Computed values

formula  symmetry  functional  enthalpy of formation [eV atom⁻¹]
NaLi2Rh3S6  R-3  PET-OMat-S (machine-learned potential)  -0.79